First-principles data

We ran r²SCAN+rVV10 on a free-standing (001) film of 8 cation layers cut from monoclinic (P21/c) ZrO2 (with 2 H2O taken up on each face per 27 Å² cell) (remark: this method missed its lab check) and found that its surface energy (mean of both faces, relative to the crystal and free H2O at 0 K) is -0.05 J/m² and its energy change from the bare film (per H2O taken up, negative if favorable) is -1.579 eV.